Computed values

amorphous InGaZnO4 of low density (4.75 g/cm³), O atom (bonded to 1 In, 1 Ga and 1 Zn; 3.66 Å from the defect) at interstitial H (charge -1; as a hydroxyl; nearest metals Ga at 2.4 Å, Zn at 2.6 Å, In at 2.8 Å, Zn at 3.3 Å and Zn at 3.4 Å)
functional: LAK on r²SCAN geometries
remark: such values missed their lab check; a learned potential made the glass; metals trap two of the electrons, and in HSE06 such forms are almost never as stable as charge +1; includes a lasting rearrangement of the glass
quadrupole coupling C_Q of ¹⁷O: 4.41 MHz